Computed values

Compound & Space group & Case & Functional & Remark & Result \\
\hline
intermetallic CoRh$_{4}$Al$_{5}$ & P4/m, tetragonal & pressurized to 10 GPa & PBE & - & density of states within about 0.2 eV of the Fermi level 0.274 states/eV per atom \\
FeBiAsS & P4/nmm, tetragonal & - & r²SCAN & doubtful: it includes the strain energy of another functional's geometry & formation energy 0.12 eV/atom \\
GaGe2SbTe5 & P3m1 & - & rVV10 & - & volume 29.9 Å³/atom \\
Mn$_{3}$CoSi$_{4}$ (manganese cobalt silicide) & R3, rhombohedral & -2% uniaxial deformation along [0001] & PBE & - & density of states within about 0.2 eV of the Fermi level 0.617 states/eV per atom; spin polarisation near the Fermi level -21.27 %; largest spin moment on one atom 0.664 μB; energy relative to the unstrained cell 4.972 meV/atom; uniaxial stress, positive in tension -6.988 GPa \\